Simulation summary

Q: What does r2SCAN meta-GGA give for ZrSi2 (Cmcm)?
A: The density is 4.87 g/cm^3, the formation energy ΔEcp relative to the most competing phases is -2 meV/atom, the atomisation energy per atom is 5.66 eV/atom and the DOS at EF is 0.21 per eV per atom.
Measurements on ZrSi2 (Cmcm) find a density of 4.88 g/cm³ (orthorhombic, theoretical density).

Task: estimate the HSEsol result for Sc7In8AlSe16 (C2/m).
Answer: density 5.35 g/cm^3 and formation energy ΔEcp relative to the most competing phases 64 meV/atom

Task: estimate the r2SCAN meta-GGA result for Al2AgLa (R-3m, #166).
Answer: density 5.88 g/cm^3, formation energy ΔEcp relative to the most competing phases 17 meV/atom, atomisation energy per atom 3.94 eV/atom and DOS at EF 0.51 per eV per atom

Task: estimate the r2SCAN+rVV10 result for SnGa2Br6 (R3, #146).
Answer: density 4.20 g/cm^3, formation energy ΔEcp relative to the most competing phases 4 meV/atom and atomisation energy per atom 2.88 eV/atom